First-principles data

| formula | space group | case | method | result |
|---|---|---|---|---|
| L11 CuNi | - | - | PET-MAD-S 1.6 (machine-learned potential) | volume 10.8 Å³/atom |
| WSSe | - | isolated sheet | DFT-PBEsol | calculated band gap 1.70 eV |
| ordered InP0.2As0.4Sb0.4 | R3m, No. 160 | ε_biax = +2% in the (0001) plane | rSCAN | calculated band gap 0.00 eV |
| ordered AlP0.5Sb0.375As0.125 | R3m, No. 160 | ε_biax = -3% in the (0001) plane | DFT-PBEsol | volume 22.8 Å³/atom |